Simulation summary

an isolated AlN(11-20) slab of 10 cation planes built from the P6_3mc wurtzite phase (after adsorption of 3 HF per 27 Å² on each of the two surfaces) was studied in one-shot HSE06 on r2SCAN+rVV10 orbitals and geometries (remark: not checked against measurements; sensitive to the arrangement of H; the k-mesh can miss a band edge), where its VBM depth below the mean vacuum level of the two faces equals 7.76 eV, its electron affinity averaged over both surfaces equals 1.92 eV and its theoretical bandgap (counting any surface states) equals 5.8 eV.
Within scalar-relativistic MP2, an isolated Be⁰–K⁰ atom pair (lowest potential curve found, separated-atom asymptote set to zero) (remark: not checked against measurements) is found to have an interaction energy ΔE_int at 0.07 Å of 9811.5 eV, an interaction energy ΔE_int at 0.1 Å of 5828.6 eV, an interaction energy ΔE_int at 0.125 Å of 4113.9 eV, an interaction energy ΔE_int at 0.15 Å of 3060.3 eV, an interaction energy ΔE_int at 0.2 Å of 1873.2 eV and an interaction energy ΔE_int at 0.25 Å of 1229.8 eV.
Within transition-state theory on HSE06-D3(BJ)//r2SCAN+rVV10, MoO2Cl2 adsorbed on a full inhibitor layer of tris(dimethylamino)(methyl)silane (bound by SiMe(NMe2)3 + H* → SiC5H15N2* + C2H7N; 1.8 per nm²) on amorphous Al2O3 film surface with an areal OH density of 7.2/nm² (surface cell area 1.11 nm²) (remark: not checked against measurements; one patch of a glass that a learned potential made; the slab has a lower form; with estimated vibrations) is found to have an Arrhenius parameter Ea of molecular desorption at 400 °C of 1.22 eV, a log10 of the rate constant for non-dissociative desorption in s⁻¹ at 250 °C of 6.2, a log10 of the rate constant for non-dissociative desorption in s⁻¹ at 400 °C of 8.9 and a log10 of the rate constant for non-dissociative desorption in s⁻¹ at 550 °C of 10.5.
Y in place of Hf at the 180° domain wall on (010) in polar orthorhombic (Pca21) Hf0.5Zr0.5O2 (with the tetragonal pattern reversed and the polar layers in register, which is locally Pbca, cations ordered in planes that alternate along c, charge -1, defect at (0, 0, 0) of the non-polar parent's cell, one defect per 53 Å² of wall) was studied in r2SCAN+rVV10, where its minimum Y bond length at the lowest-energy domain-wall site equals 2.17 Å, its QTAIM (Bader) net charge of Y at its lowest-energy position at the domain wall equals 2.24 e, its min. Y bond length (preferred domain) equals 2.16 Å and its q_Bader(Y) in the preferred domain equals 2.24 e.
the gas-phase abstraction Pt(MeCp)(CH3)3 + CH3 → Pt(cyclo[C(CH2)CHCHCHCH])(CH3)3 + CH4 was studied in transition-state theory with Eckart tunneling on ωB97M-V//ωB97X-D3(BJ) (remark: not checked against measurements), where its log10(k∞/cm³ molecule⁻¹ s⁻¹) at 100 °C equals -18.5, its log10(k∞/cm³ molecule⁻¹ s⁻¹) at 200 °C equals -17.5, its log10(k∞/cm³ molecule⁻¹ s⁻¹) at 300 °C equals -16.8 and its log10(k∞/cm³ molecule⁻¹ s⁻¹) at 400 °C equals -16.3.
gaseous TeBr4⁻ (doublet, anion of: tellurium tetrabromide) was studied in ωB97X-D3(BJ), where its net Hirshfeld charge on the Te atom equals 0.33 e, its Hirshfeld partial charge on each bromine atom equals -0.33 e, its Te Hirshfeld spin population equals 0.53 and its Hirshfeld ρs per Br atom equals 0.12.
wurtzite GaN with O on 6.25% of the anion sites and compensating vacancies on 2.08% of the cation sites (stress-free, Ga47N45O3 cell, uniform polarization reversal through the layered hexagonal structure) was studied in HSE06 on r2SCAN+rVV10 geometries (remark: not checked against measurements), where its ΔEsw (switching barrier) equals 452.7 meV per formula unit.
Within r2SCAN ΔSCF, the O vacancy neighboring C substituting for O in monoclinic HZO in Pc, No. 7 (polar orthorhombic phase, Hf and Zr in alternate (001) planes, charge 0, on the O site with 2 Zr at 2.03 to 2.16 Å and 1 Hf at 2.13 Å and the O site with 2 Zr at 2.04 to 2.16 Å and 1 Hf at 2.13 Å, atom: Zr with 1 C at 2.11 Å and 5 O at 2.12 to 2.22 Å, 2.1 Å from the defect) (remark: such values missed their lab check, which had only other elements) is found to have a Zr 3d core-electron binding energy shift (ΔCEBE) relative to the pristine lattice of -0.97 eV, an initial-state contribution to the Zr 3d core-level shift relative to the perfect crystal of -0.55 eV and a final-state term of the Zr 3d CLS (referenced to the defect-free bulk) of -0.42 eV.
the gas-phase reaction Si(NMe2)(OMe)3 → Si(NMe2)(OMe)2 + OMe was studied in ωB97M(2)//PBE0-D3(BJ) (remark: not checked against measurements), where its BDE_298 equals 512.8 kJ mol⁻¹.
Within r2SCAN+rVV10, Ti(OiPr)4 adsorbed on β-Si3N4(0001) with 6.0 NH2 and 6.0 NH per nm² (molecular adsorption, coverage 0.67 nm⁻²) is found to have a substrate deformation energy E_def,sub of 0.28 eV, an adsorbate strain energy (distortion/interaction analysis) of 0.59 eV, an interaction energy between the deformed adsorbate and the deformed surface of -1.99 eV and a dispersion component of the adsorption energy from the nonlocal correlation functional of -0.79 eV.
Within DFT (PBEsol), substitutional Ag in fcc iridium (remark: this method missed its lab check) is found to have a diagonal component of the isotropic elastic dipole tensor, P11 = P22 = P33 (positive for lattice expansion) of 4.9 eV.
An O atom (bonded to 1 In and 3 Zn at 1.90 to 2.50 Å) in amorphous InGaZnO_x (In/Ga/Zn molar ratio 2/1/3) (defect-free quenched configuration #1) was studied in r2SCAN with semicore states (remark: such values missed their lab check; a learned potential made the glass), where its ¹⁷O QCC (C_Q) equals 2.99 MHz.
Within hybrid DFT (HSE06), the Mg_In-H complex near the amorphous Al2O3/bixbyite In2O3(001) interface (3.8 Å away from interface 1, within the bixbyite In2O3) (remark: one site in one model; the passivant doesn't stay bonded at the defect) is found to have a M_tot (spin) for charge state +2 of 0.00 μB.
gaseous GaMe2Br (name: bromodimethylgallium) was studied in ωB97X-D3(BJ), where its net Hirshfeld charge on the Ga atom equals 0.51 e, its q_Hirshfeld per Me ligand equals -0.13 e and its net Hirshfeld charge on the Br atom equals -0.25 e.
Within r2SCAN with half a core hole, an O atom (of a hydroxyl; neighbours Ga at 1.86 Å (which has 5 O), Ga at 1.95 Å (5 O); H at 0.970 Å; 0.97 Å from the defect) at interstitial H (charge +1; as a hydroxyl; nearest metals Ga at 2.3 Å, Ga at 2.3 Å, Ga at 2.8 Å, Ga at 2.8 Å and Ga at 3.2 Å) in amorphous Ga2O3 (1 eV broadening, energy scale calibrated to ZnO's measured peak) (remark: not checked against measurements; a learned potential made the glass) is found to have a maximum cross-section σ_max of the 1st of 2 O K-edge absorption peaks of 1.13 Mb and a cross section at the 2nd of 2 maxima in the O K-edge NEXAFS of 1.39 Mb.
Within DFT (r2SCAN), N on O's site in amorphous Ga-Zn oxide (Ga:Zn = 2:1) (at an O site originally bonded to Ga at 1.84 Å, Ga at 1.88 Å, Zn at 1.96 Å) (remark: a learned potential made the glass; not checked against measurements, and a related check on crystals missed; one site in one model) is found to have an energy of the oxygen vacancy filling reaction with half a molecule of N2 (defect charge 0 unfilled and -1 filled, Fermi level at the conduction band minimum, negative if favoured) of -0.63 eV and an energy of the oxygen vacancy filling reaction with half a molecule of N2 (defect charge +2 unfilled and -1 filled, Fermi level at the conduction band minimum, negative if favoured) of -1.23 eV.
H in an interstitial position neighboring the Si vacancy in α-quartz silica in P3221, No. 154 (charge -2, spin 1/2, about C1 symmetry, nucleus: Si with 4 O at 1.58 to 1.64 Å, 3.71 Å from the atom with the most spin) was studied in PBEsol on HSE06 geometries (remark: the isotropic part lacks core polarization), where its ²⁹Si Fermi contact term equals -16.0 MHz and its ²⁹Si anisotropic HFCC A_aniso (A∥ = A_iso + 2A_aniso) equals -2.00 MHz.
Within LAK on r2SCAN geometries, an In atom (bonded to 6 O at 2.11 to 2.50 Å) in a-InGaO (In:Ga = 3:1) (defect-free quenched configuration #3) (remark: such values missed their lab check, which had only other elements; a learned potential made the glass) is found to have a ¹¹⁵In nuclear quadrupole coupling constant (C_Q) of 225 MHz.
Within HSE06 ΔSCF on r2SCAN geometries, Hf on In's site next to a vacancy of In in InGaZnO4 in P2/m (Ga and Zn ordered in rows, charge -2, on the In site with 6 O at 2.15 to 2.21 Å and the In site with 6 O at 2.17 to 2.23 Å, atom: Hf with 6 O at 1.97 to 2.25 Å, part of the defect) (remark: such values missed their lab check, which had only other elements; the frozen core may make Hf's shifts 10 to 20% too large) is found to have a Hf 4f core-level shift with respect to Hf_Ga in the +1 charge state of -0.94 eV.
Within DD-PBE0 on HSE06 geometries, F on C's site next to a vacancy of C in 4H-SiC in P63mc (4H polytype, charge +2, spin 1/2, on the quasi-cubic site of C and the quasi-cubic site of C, about C1 symmetry, nucleus: Si with 3 C at 1.87 to 1.90 Å and 1 Si at 2.65 Å, with the most spin) is found to have a N↑ − N↓ in the atom's Voronoi cell of 0.251 electrons.
the gas-phase dissociation CH2=NH⁺ → H2CN⁺ (rearranged) + H (parent molecule: methanimine) was studied in ωB97M-V//ωB97X-D3(BJ) (remark: not checked against measurements), where its reaction energy for dissociation at 0 K equals 1.27 eV.
Within ωB97M-V/SMD//B3LYP-D4, the formation of NH3 and SiF(NH2)(NHSiH3)2 from HF and Si(NH2)2(NHSiH3)2 in aqueous solution (non-ionized species at 1 mol·L⁻¹ in pure water, solvent not modeled explicitly) (remark: checked against only a few measurements; the continuum hydrates HF too weakly) is found to have a reaction Gibbs energy ΔrG at 25 °C of -92.9 kJ mol⁻¹ and a ΔE_rxn (electronic) of -88.1 kJ mol⁻¹.
Within ωB97M-V, the gas-phase reaction Ti(NHMe)4 → TiH(NHMe)3 + HN=CH2 is found to have a magnitude of the imaginary frequency at the transition state of 180 cm^-1, an interatomic distance between carbon and hydrogen in the transition state, for the bond that breaks of 1.943 Å, an interatomic distance between titanium and nitrogen in the transition state, for the bond that breaks of 2.354 Å and a forming Ti-H bond length in the transition state of 1.774 Å.
orthorhombic Pca2₁ ZrO2 with Ge on 12.5% of cation sites, the dopants ordered in consecutive neighbouring cation planes perpendicular to the polar phase's a axis (no applied stress, Zr28Ge4O64 model cell, single-domain crystal, axis convention: 1 the longest axis, 3 parallel to P on the fluorite-referenced branch) was studied in r2SCAN+rVV10 (remark: not checked against measurements), where its stress-form piezoelectric constant (e33) equals -1.53 C/m2, its stress-form piezoelectric constant (e31) equals -1.52 C/m2, its stress-form piezoelectric constant (e32) equals -1.78 C/m2, its stress-form piezoelectric constant (e15) equals -0.20 C/m2 and its stress-form piezoelectric constant (e24) equals 0.77 C/m2.
Within RPBE at r2SCAN's lattice, the O self-interstitial neighboring Ga substituting for In in cubic indium(III) oxide (charge +2, C1 symmetry, local vibrational mode: the highest of 2) (remark: its lab check passed, but had no case like this) is found to have a vibrational frequency in the harmonic approximation of 854 cm^-1.
Within DFT (r2SCAN), a freestanding (010) thin film (t = 0.67 nm) of orthorhombic nickel monosilicide in Pnma, No. 62 (4 layers of atoms, upper face decorated with ordered nitrogen adatoms at an areal density of 3.5 nm⁻²) (remark: not checked against measurements) is found to have an adsorption energy per N atom relative to ½ N2 (negative = bound, no ZPE) of -1.18 eV.
Within DFT (PBEsol), orthorhombic YCoSi2 in Cmcm, No. 63 (relaxed using the r2SCAN functional, c the shortest axis and b the longest) is found to have a mean Fermi velocity vF of 5.40 ×10⁵ m/s.
The reaction SiH3CH3(g) → SiH3* + CH3* (dissociative adsorption) at two neighbouring rebonded atoms at a step's foot (bare Si and bare Si) on Si(001)-(2×1):H surface with SB steps of the rebonded type, bare only at the reaction site (4.73 nm² supercell) was studied in r2SCAN+rVV10, where its d(Si–Si) at the TS (bond formed) equals 3.18 Å, its d(C–Si) at the TS (bond formed) equals 1.99 Å, its transition-state interatomic distance of the Si–C bond broken in the reaction equals 2.20 Å and its lower bound on ν_imag at the transition state equals 337 cm^-1.
an extra Al atom in amorphous Ru37Ta37N26 (relaxed from the largest voids, mean over sites) was studied in RPBE on r2SCAN geometries (remark: the same calculation in r2SCAN missed its lab check; a learned potential made the glass; single hops understate the barrier to diffusion), where its lowest hopping barrier (single jump) equals 1.26 eV and its saddle-point solution energy of the lowest-barrier hop vs. bulk Al equals 1.38 eV.
Within RPBE//rev-vdW-DF2, the reaction Co(acac)2* → Co(acac)* + acac* on Si-terminated CoSi2(111) (acac: acetylacetonate) (remark: DFT didn't follow the whole path) is found to have an Ea,app (from the gas-phase reactant) of 1.03 eV.
As in an interstitial position in B-niobium(V) oxide in C2/c, No. 15 (growth conditions chosen to minimise the dopant's formation energy, As chemical potential 0 eV referenced to the element) was studied in r2SCAN with HSE06 band edges (remark: a lower state may be missing; an unsure finite-size correction; not checked against measurements), where its charge-state +5 formation energy (EF at the VB maximum) equals -11.91 eV and its defect formation energy E^f for a mid-gap Fermi level equals -1.76 eV.
an adlayer of atomic F on Si/Ti-terminated Ti5Si3(0001) (1.44 nm² cell) was studied in rev-vdW-DF2 (remark: the program warned about an electronic state), where its work function at a coverage of 0.7 per nm² equals 4.47 eV, its average net Bader charge on each adsorbate at 0.7 nm^-2 equals -0.79 e, its work function at a coverage of 2.1 per nm² equals 4.35 eV and its average net Bader charge on each adsorbate at 2.1 nm^-2 equals -0.79 e.